When SrPd2As2 [I4/mmm] is calculated with r2SCAN+rVV10, the D_calc is 7.63 g/cm³, the E_hull (compound itself excluded from the hull) is -3 meV per atom, the energy of cohesion is 4.24 eV/atom and the density of states at the Fermi level is 0.36 per eV per atom.
When Tl2TiO3 [P-1] is calculated with r2SCAN+rVV10, the ΔEf is -2.1 eV/atom.
When BaCd2Pb2 [I4/mmm] is calculated with r²SCAN, the hyperbolic bandwidth is 0.00 eV, the CIE 1976 a,b chroma is 2, the lightness index L* is 79, the a* (+ red, − green) is -2, the b* is 2 and the minimum plasma energy over polarizations is 3.40 eV.
When Ag2ZnTeI2 [P3m1] is calculated with r2SCAN+rVV10, the net magnetic moment μ is 0.0 μ_B/atom.
We ran r²SCAN on AgCdVO4 [P-421m] and found that its D_calc is 4.68 g/cm³, its E_hull (compound itself excluded from the hull) is 96 meV per atom and its energy of cohesion is 4.52 eV/atom.
We ran r2SCAN, intrinsic part, bands filled at 300 K on Pt3HgZn2 [P4/mmm] and found that its r2SCAN SHC is 465 ħ/e S/cm and its r²SCAN intrinsic SHC for a spin current polarized along its flow direction is 63 ħ/e S/cm.
We ran r2SCAN+D4 on MoO3·H2O [P21] and found that its mean atomic volume is 10 A^3/atom.
When Sn4As3 [R-3m] is calculated with r2SCAN+rVV10, the D_calc is 6.66 g/cm³, the E_hull (compound itself excluded from the hull) is -7 meV per atom, the energy of cohesion is 3.38 eV/atom and the density of states at the Fermi level is 0.26 per eV per atom.
When ThPb [I41/amd] is calculated with r2SCAN+rVV10, the net magnetic moment μ is 0.0 μ_B/atom.
When silicon mononitride [Cmc21] is calculated with HSE06, the calculated smallest direct band-gap energy Eg,dir is 3.29 eV.
When TlIn3I4 [Pm] is calculated with r2SCAN+rVV10, the electron effective mass is 0.26 m₀.
When rock-salt lanthanum phosphide is calculated with HSE06, the calculated Eg is 0.1 eV.
When Li3Al2Ta3O12 [R3] is calculated with r²SCAN, the D_calc is 6.76 g/cm³, the E_hull (compound itself excluded from the hull) is 41 meV per atom and the energy of cohesion is 6.49 eV/atom.
We ran r²SCAN on NiSi4 [P3m1] and found that its calculated Eg is 0.0 eV.
We ran r²SCAN on copper(I) thiocyanate [P63mc] and found that its high-frequency dielectric constant is 4.59, its lowest optical phonon frequency at Γ is 26 cm^-1, its wavenumber of the highest vibrational mode at the Brillouin zone center with TO–LO splitting is 2206 cm^-1 and its average frequency of the IR-active modes is 124 cm^-1.
When Na3Y2SbO4 [P-3m1] is calculated with r²SCAN, the ΔEf is -2.5 eV/atom.
We ran r2SCAN, for the best-conducting or the mean polarisation on Pt2In3 [P-3m1] (remark: above a zero of ε1 at 1.45 eV that is too damped to count) and found that its energy of the lowest-lying plasmon mode for the most conducting or the mean polarization is 12.25 eV.
When Sc3RhC4 [Immm] is calculated with r2SCAN+rVV10, the current spin polarization P (majority minus minority) is 0.0 %, the rms Fermi velocity is 4.29 10⁵ m/s, the smallest principal plasma frequency is 1.47 eV, the resistivity–mean free path product is 17.9 10⁻¹⁶ Ω m², the best-axis ρλ product is 11.7 10⁻¹⁶ Ω m² and the resistivity times electron mean free path along the axis where the product is largest is 91.4 10⁻¹⁶ Ω m².
We ran PBEsol, harmonic on MgNiH3 [Pm-3m] (element: H) and found that its lowest non-acoustic phonon frequency at Γ using the PBEsol functional (negative values denote imaginary modes) is 157 cm^-1, its PBEsol maximum zone-center phonon frequency without the nonanalytic term is 1431 cm^-1, its minimum phonon wavenumber over wave vectors that double the unit cell (DFT-PBEsol, negative when imaginary) is 62 cm^-1, its PBEsol frequency of the most unstable phonon mode (negative, or 0 if no mode is unstable) is 0 cm^-1, its maximum phonon frequency (PBEsol) is 1784 cm^-1 and its ⟨ωph⟩ from PBEsol is 607 cm^-1.
When strontium lanthanum aluminate [I4mm] (temperature: 300) is calculated with Boltzmann equation in r2SCAN, the average lattice thermal conductivity at room temperature from the Boltzmann transport equation with r2SCAN is 9.19 W m-1 K-1, the lattice thermal conductivity along the least conductive direction at room temperature (r2SCAN) is 7.50 W m-1 K-1, the ratio of the largest to the smallest principal lattice thermal conductivity at room temperature calculated with r2SCAN is 1.3, the mode-averaged phonon linewidth normalized by frequency at room temperature with the r2SCAN meta-GGA is 2.2 % and the relative coherence contribution to the lattice thermal conductivity at room temperature (BTE, r2SCAN) is 4 %. Experiment gives SrLaAlO4 (I4/mmm) a thermal conductivity of 6.1 W/(m K) (single crystal, Yb-doped laser crystal).
We ran r²SCAN on Pb5Zn8S8 [P3m1] and found that its D_calc is 6.25 g/cm³, its E_hull (compound itself excluded from the hull) is 53 meV per atom, its energy of cohesion is 3.05 eV/atom and its density of states at the Fermi level is 0.16 per eV per atom.
When AgBiPo2 [R-3m] is calculated with r2SCAN+rVV10, the ΔEf is -0.1 eV/atom.
When YSI [Pmmn] is calculated with r2SCAN+rVV10, the calculated smallest direct band-gap energy Eg,dir is 2.99 eV.
When CsClF2 [P4/mmm] is calculated with HSE06, the calculated smallest direct band-gap energy Eg,dir is 4.97 eV.